Relaxed structures from a DFT study of AlH2(dmap) adsorbed on Ni(111)

They can include metastable forms and reference structures, such as a clean host or a free molecule. Learned potentials proposed many of the starting structures, and made any amorphous part.

A slab (AlC5H14NNi64O, net moment 37.8 μB), relaxed in rev-vdW-DF2 with the first 32 atoms held:
86
Lattice="9.8909 0 0 -4.9455 8.5658 0 0 0 25" pbc="T T F"
Ni 0 0 6
Ni 2.473 0 6
Ni 4.946 0 6
Ni 7.418 0 6
Ni -1.236 2.141 6
Ni 1.236 2.141 6
Ni 3.709 2.141 6
Ni 6.182 2.141 6
Ni -2.473 4.283 6
Ni 0 4.283 6
Ni 2.473 4.283 6
Ni 4.946 4.283 6
Ni -3.709 6.424 6
Ni -1.236 6.424 6
Ni 1.236 6.424 6
Ni 3.709 6.424 6
Ni 0 1.428 8.019
Ni 2.473 1.428 8.019
Ni 4.946 1.428 8.019
Ni 7.418 1.428 8.019
Ni -1.236 3.569 8.019
Ni 1.236 3.569 8.019
Ni 3.709 3.569 8.019
Ni 6.182 3.569 8.019
Ni -2.473 5.71 8.019
Ni 0 5.71 8.019
Ni 2.473 5.71 8.019
Ni 4.946 5.71 8.019
Ni -3.709 7.852 8.019
Ni -1.236 7.852 8.019
Ni 1.236 7.852 8.019
Ni 3.709 7.852 8.019
Ni 1.247 0.707 10.036
Ni 3.717 0.707 10.034
Ni 6.184 0.71 10.035
Ni 8.66 0.716 10.032
Ni 0.006 2.852 10.02
Ni 2.479 2.852 10.029
Ni 4.953 2.856 10.032
Ni 7.425 2.862 10.036
Ni -1.234 4.995 10.037
Ni 1.243 4.995 10.026
Ni 3.717 4.992 10.038
Ni 6.189 4.995 10.029
Ni -2.47 7.128 10.038
Ni 0.006 7.131 10.032
Ni 2.477 7.133 10.036
Ni 4.955 7.133 10.036
Ni 7.429 -0.001 12.03
Ni -1.223 2.142 12.027
Ni 1.249 2.133 12.024
Ni 3.717 2.148 12.027
Ni 6.191 2.121 12.018
Ni 0.039 4.262 12.032
Ni 2.484 4.273 12.034
Ni 1.262 6.408 12.041
Ni 3.703 6.43 12.033
Ni -4.939 8.563 12.024
Ni 2.471 -0.001 12.055
Ni 4.968 0.003 12.059
Ni 4.942 4.27 12.061
Ni 7.419 4.279 12.107
Ni -1.211 6.416 12.063
Ni 6.169 6.421 12.066
H 6.182 4.951 13.006
H -1.222 7.843 12.966
Al -1.096 4.713 14.009
H -0.675 1.538 14.505
H 6.955 2.166 14.581
H 0.588 2.478 15.341
O -1.02 5.903 15.287
C -0.445 2.112 15.416
C 7.12 2.723 15.516
N -1.383 3.258 15.524
H 6.39 3.537 15.565
H 6.331 5.518 16.06
H -0.547 1.454 16.297
H 6.978 2.045 16.376
C -1.432 5.532 16.582
C -1.101 4.037 16.769
C -2.887 5.936 16.823
H -2.967 7.03 16.756
H -0.018 3.96 16.945
H -0.81 6.075 17.322
H -1.625 3.58 17.627
H -3.234 5.618 17.819

A slab (AlC5H14NNi64O, net moment 38.7 μB), relaxed in rev-vdW-DF2 with the first 32 atoms held:
86
Lattice="9.8909 0 0 -4.9455 8.5658 0 0 0 25" pbc="T T F"
Ni 0 0 6
Ni 2.473 0 6
Ni 4.946 0 6
Ni 7.418 0 6
Ni -1.236 2.141 6
Ni 1.236 2.141 6
Ni 3.709 2.141 6
Ni 6.182 2.141 6
Ni -2.473 4.283 6
Ni 0 4.283 6
Ni 2.473 4.283 6
Ni 4.946 4.283 6
Ni -3.709 6.424 6
Ni -1.236 6.424 6
Ni 1.236 6.424 6
Ni 3.709 6.424 6
Ni 0 1.428 8.019
Ni 2.473 1.428 8.019
Ni 4.946 1.428 8.019
Ni 7.418 1.428 8.019
Ni -1.236 3.569 8.019
Ni 1.236 3.569 8.019
Ni 3.709 3.569 8.019
Ni 6.182 3.569 8.019
Ni -2.473 5.71 8.019
Ni 0 5.71 8.019
Ni 2.473 5.71 8.019
Ni 4.946 5.71 8.019
Ni -3.709 7.852 8.019
Ni -1.236 7.852 8.019
Ni 1.236 7.852 8.019
Ni 3.709 7.852 8.019
Ni 1.243 0.716 10.03
Ni 8.656 0.716 10.027
Ni 2.477 2.848 10.028
Ni 0.005 2.854 10.027
Ni 4.954 2.852 10.022
Ni 7.427 2.858 10.037
Ni -1.227 4.98 10.044
Ni 1.235 4.993 10.028
Ni 3.714 4.991 10.03
Ni 6.2 4.99 10.037
Ni -2.475 7.133 10.004
Ni 2.477 7.131 10.025
Ni 4.952 7.133 10.029
Ni 0.018 7.152 10.046
Ni 3.735 0.694 10.07
Ni 6.173 0.703 10.071
Ni 1.257 2.116 12.041
Ni 3.713 2.143 12.01
Ni 6.184 2.13 12.008
Ni 8.664 2.106 12.02
Ni 2.507 4.28 12.03
Ni 4.933 4.286 12.022
Ni -3.71 6.435 12.024
Ni 1.248 6.423 12.015
Ni 3.718 6.421 12.028
Ni -1.239 6.471 11.957
Ni 2.493 8.549 12.017
Ni -2.482 8.561 12.012
Ni 4.949 8.554 12.03
Ni 0.074 4.24 12.079
Ni 7.37 4.262 12.121
Ni 0.008 8.563 12.326
H 0.3 3.846 13.551
H 7.179 4.032 13.637
Al -1.156 5.066 13.833
H -1.998 7.934 14.214
N 4.941 0.064 14.512
H 6.061 1.866 14.505
H 4.288 2.091 14.537
H 2.075 8.303 14.577
H 1.097 6.821 14.782
C 5.118 1.479 14.921
C 1.166 7.884 15.037
C -1.329 8.149 15.071
O -0.957 5.722 15.399
H 3.163 0.426 15.616
H -3.504 6.679 15.695
H 5.151 1.557 16.026
C -1.368 6.933 16.008
H 1.243 7.993 16.135
C -2.797 6.789 16.534
H -0.693 7.105 16.868
H -3.099 7.662 17.132
H -2.865 5.892 17.163
